Simulation summary

| formula | symmetry | case | functional | remark | result |
|---|---|---|---|---|---|
| quartz (SiO2) | P3221, No. 154 | C–Ga complex (C_O–Ga_Si) | r2SCAN | C_O–Ga_Si(+1) has rearranged away from the named sites; C_O–Ga_Si can rearrange into a lower defect | pair binding energy (C_O (q = +2) + Ga_Si (q = -1) ⇌ (C_O-Ga_Si) (q = +1), positive if bound) 4.27 eV |
| TlAg2IrBr8 | P2/m, No. 10 | - | r2SCAN+rVV10 | - | calculated direct gap E_g^dir 0.40 eV; calculated electronic band gap E_g with SOC included 0.45 eV |
| Mg2TeSe | P3m1 | interstitial Te | DD-RSH-CAM | - | trap level E_t − E_v (+3/+2) 0.02 eV; trap depth E_c − E_t (+3/+2) 3.37 eV; trap level E_t − E_v (+2/+1) 0.58 eV; trap depth E_c − E_t (+2/+1) 2.80 eV; trap level E_t − E_v (+1/0) 0.86 eV; trap depth E_c − E_t (+1/0) 2.52 eV |
| Sr4Ga(CN2)N3 | P21/c, No. 14 | (001) surface plane, top layer 2 Sr, then N, from the bulk band edges | r2SCAN | - | electron affinity 0.1 eV |
| Zn2P2S6 | C2/m, No. 12 | S monovacancy (V_S), 8j site at (0.25, 0.33, 0.25) | DD-RSH-CAM | - | trap level E_t − E_v (+2/0) 0.52 eV; trap depth E_c − E_t (+2/0) 3.19 eV |
| BaCo2(PO4)2 | R-3, No. 148 | (0001) surface plane, top layer half a layer of Ba, then O, from the bulk band edges | r2SCAN+U | - | ionization potential (IP) 4.3 eV |
| CdIn4P4Se | R3m | In vacancy, site 3a at 0 0 0.59 | r2SCAN+rVV10 with HSE06 band edges | - | trap level E_t − E_v (-2/-3) 0.97 eV; trap depth E_c − E_t (-2/-3) 0.28 eV |
| Bi(BF4)3 | P63/m, No. 176 | F monovacancy (V_F), 6h site at (0.02, 0.47, 0.25), under the most favorable growth conditions for the defect | r2SCAN with HSE06 band edges | further charges may be stable | formation energy at the VBM for charge state +1 -4.12 eV |
| Sm(NH2SO3)3·H2O | P-1, No. 2 | (010) surface plane, top layer H, then N, from the bulk band edges | HSE06 | 4f levels left out | ionization potential (IP) 8.1 eV |
| Sr7Zr(BO3)6 | R-3, No. 148 | Al at the Zr position (Al_Zr) | HSE06 | further charges may be stable | trap level E_t − E_v (0/-1) 0.84 eV; trap depth E_c − E_t (0/-1) 5.02 eV |
| Ni1.5Co1.5V2O8 | Cmce, No. 64 | random solid solution | r2SCAN+U | - | E_mix 0.7 meV per atom; regular solution parameter Ω 0.013 eV per shared site; total spin moment per atom 0.42 μB/atom; ρ 4.77 g/cm3; relative volume of mixing ΔV_mix/V_Vegard 0.0 % |
| C2H5AgN2O5 | P21/c | (010) surface, ending in 2 O over H, from the bulk band edges | HSE06 | - | electron affinity 2.8 eV |
| SbAsSe3 | Pnma, No. 62 | Te at the Sb position (Te_Sb), Δμ at the growth limit of lowest defect ΔH_f | r2SCAN+rVV10 with HSE06 band edges | - | energy of defect formation with the Fermi level at the gap centre 0.34 eV |
| CeNCl | R-3m, No. 166 | - | r2SCAN+rVV10 | - | formation enthalpy -2.2 eV/atom |
| ZrAl8C7 | R-3m, No. 166 | Si at infinite dilution | r2SCAN | it replaces Al | dissolution energy at saturation -0.54 eV; volume change -5.3 Å³ per solute atom |
| BaY2O4 | Pnma, No. 62 | Ba antisite on the Y site (Ba_Y), 4c site (0.07, 0.25, 0.39) | r2SCAN with HSE06 band edges | further charges may be stable | zero-phonon line (ZPL) for electron capture at q = 0 3.76 eV; structural relaxation energy after a defect of charge 0 captures an electron 0.83 eV; mean phonon energy ħω for electron capture at q = 0 48 meV; S (Huang–Rhys, lower bound) for e⁻ capture at q = 0 17.2; classical electron capture barrier for charge state 0 2.60 eV; photoluminescence peak energy for radiative recombination of a conduction-band electron with the defect in charge state 0 2.94 eV |